First-principles data

[r2SCAN meta-GGA] tetragonal IrPt in P4/mmm, no. 123 (remark: doubtful: it includes the strain energy of another functional's geometry): mixing energy relative to Pt and Ir in the Fm-3m structure = 117.5 meV atom⁻¹